Computed values

| Compound | Symmetry | System | Functional | Remark | Energy of formation [eV] |
|---|---|---|---|---|---|
| orthorhombic Mn | Cmcm, orthorhombic | neutral interstitial hydrogen, 24-atom cell, from the pure elements | HSE06 | doubtful: it includes the strain energy of another functional's geometry | -0.3 |